Ag2In3 in C2/m, at 0.5 GPa | r2SCAN meta-GGA | electronic density of states near the Fermi level (within about 0.2 eV): 0.335 states/eV per atom
ScBP2 in P-3m1, #164 | DFT (PBEsol) | electronic density of states near the Fermi level (within about 0.2 eV): 0.271 states/eV per atom
AgPd3Zn4 in R-3m, #166 | DFT (PBEsol) | electronic density of states near the Fermi level (within about 0.2 eV): 0.372 states/eV per atom
ordered AlW0.5Mo0.5 in C2/m, #12 | r2SCAN meta-GGA | electronic density of states near the Fermi level (within about 0.2 eV): 0.477 states/eV per atom | Fermi velocity averaged over the Fermi surface: 6.828 10⁵ m/s
AgCuN in P6_3/mmc, #194 | DFT (PBE) | electronic density of states near the Fermi level (within about 0.2 eV): 0.630 states/eV per atom
NaW2O6 in Fm-3m, #225 | DFT (PBE) | electronic density of states near the Fermi level (within about 0.2 eV): 0.147 states/eV per atom
potassium tetrafluoropalladate(II) (K2PdF4) in I4/mmm, #139, -3% biaxial strain parallel to (001) | DFT (PBE) | electronic density of states near the Fermi level (within about 0.2 eV): 0.269 states/eV per atom | E(ε) − E(0): 8.635 meV/atom | mean in-plane stress σ∥ (positive = tensile): -2.313 GPa
TiCoPtAl in P4mm, #99, with the lattice vectors of TiCoNiAl | DFT (PBE) | electronic density of states near the Fermi level (within about 0.2 eV): 1.049 states/eV per atom | Fermi velocity averaged over the Fermi surface: 2.759 10⁵ m/s
LaYCu2Sb4 in P4mm, -1.2% uniaxial strain along [100] | r2SCAN meta-GGA | electronic density of states near the Fermi level (within about 0.2 eV): 0.258 states/eV per atom | E(ε) − E(0): 1.141 meV/atom | uniaxial tensile stress (negative in compression): -1.225 GPa
SiPbN2F2 in Cmmm, #65, under an applied pressure of 7.5 GPa | AM05 (remark: doubtful) | electronic density of states near the Fermi level (within about 0.2 eV): 0.181 states/eV per atom
ordered Hf0.5Ti0.5GeSi in F222, #22, -2% uniaxial strain parallel to [100] | DFT (PBEsol) | electronic density of states near the Fermi level (within about 0.2 eV): 0.351 states/eV per atom | uniaxial tensile stress (negative in compression): -5.273 GPa
Mn2Te3 in R-3c, #167, under biaxial strain of +1.6% in the (0001) plane, other dimensions fixed | DFT-LDA | electronic density of states near the Fermi level (within about 0.2 eV): 0.820 states/eV per atom | highest spin moment of any atom: 2.637 μB
RuMo2Si6 in P-3m1, #164, under an applied pressure of 3 GPa | DFT (PBEsol) | electronic density of states near the Fermi level (within about 0.2 eV): 0.531 states/eV per atom
PtCoSi2 in Pmc2_1, #26, +2.4% uniaxial strain parallel to [100] | DFT (PBE) | electronic density of states near the Fermi level (within about 0.2 eV): 0.194 states/eV per atom | E(ε) − E(0): 3.386 meV/atom | uniaxial tensile stress (negative in compression): 3.742 GPa
PtNi3Ge2Si2 in P4mm, -1% biaxial strain in the (001) plane | DFT (PBEsol) | electronic density of states near the Fermi level (within about 0.2 eV): 0.324 states/eV per atom
ZnPb3 in P63/mmc | r2SCAN meta-GGA | electronic density of states near the Fermi level (within about 0.2 eV): 0.440 states/eV per atom | E − E(Fm-3m): -1.53 meV/atom
Zr2CrSi6 in C222, #21, -3.6% biaxial strain parallel to (100) | DFT-LDA | electronic density of states near the Fermi level (within about 0.2 eV): 0.296 states/eV per atom
TiCu in P-6m2, -0.8% biaxial strain in the (0001) plane | WC | electronic density of states near the Fermi level (within about 0.2 eV): 1.033 states/eV per atom | Fermi velocity averaged over the Fermi surface: 3.019 10⁵ m/s
hexagonal tantalum disilicide, uniaxially strained by +3% along [1-100], zero transverse strain | DFT (PBE) | electronic density of states near the Fermi level (within about 0.2 eV): 0.344 states/eV per atom
Li4CaHgSn2 in R-3m, #166 | DFT (PBEsol) | electronic density of states near the Fermi level (within about 0.2 eV): 0.355 states/eV per atom
Cd2BiCl in P-6m2, #187 | DFT (PBEsol) | electronic density of states near the Fermi level (within about 0.2 eV): 0.240 states/eV per atom | Fermi velocity averaged over the Fermi surface: 4.856 10⁵ m/s
Ta2TiCN2 in Amm2 | rev-vdW-DF2 | electronic density of states near the Fermi level (within about 0.2 eV): 0.473 states/eV per atom
tetraindium triselenide (In4Se3) in R-3m, #166 | rev-vdW-DF2 | electronic density of states near the Fermi level (within about 0.2 eV): 0.436 states/eV per atom
TaNb3C2N2 in I4/mmm | LDA (VWN) | electronic density of states near the Fermi level (within about 0.2 eV): 0.420 states/eV per atom
PtPdGe in I-4m2, #119 | r2SCAN+rVV10 | electronic density of states near the Fermi level (within about 0.2 eV): 0.262 states/eV per atom | Fermi velocity averaged over the Fermi surface: 10.34 10⁵ m/s
KCu3MnS4 in P-43m, #215, +1.5% biaxial strain parallel to (001) | DFT-LDA | electronic density of states near the Fermi level (within about 0.2 eV): 0.529 states/eV per atom | DOS spin polarization near EF: 100 % | highest spin moment of any atom: 2.876 μB
PbHg2SSe2 in P-3m1, #164 | revPBE | electronic density of states near the Fermi level (within about 0.2 eV): 0.167 states/eV per atom
ZrSnSe4 in Cmmm, at 1.5 GPa | LAK | electronic density of states near the Fermi level (within about 0.2 eV): 0.106 states/eV per atom
antimony (Sb) in Im-3m, #229 | DFT (PBE) | electronic density of states near the Fermi level (within about 0.2 eV): 0.635 states/eV per atom | Fermi velocity averaged over the Fermi surface: 13.98 10⁵ m/s
SbVSe4 in P-6m2, #187, +1% biaxial strain parallel to (0001) | DFT-LDA | electronic density of states near the Fermi level (within about 0.2 eV): 0.494 states/eV per atom | DOS spin polarization near EF: -26.73 % | highest spin moment of any atom: 1.106 μB
ReSTe in R3m, #160 | rVV10 | electronic density of states near the Fermi level (within about 0.2 eV): 0.872 states/eV per atom | Fermi velocity averaged over the Fermi surface: 2.649 10⁵ m/s | Hill-averaged shear modulus GH: 16.57 GPa | Hill Young's modulus EH: 44.37 GPa | c11: 102.0 GPa | c12: 23.27 GPa
HfWTi2Si4 in Pm, #6, uniaxially strained by +1.6% along [100], zero transverse strain | AM05 | electronic density of states near the Fermi level (within about 0.2 eV): 0.559 states/eV per atom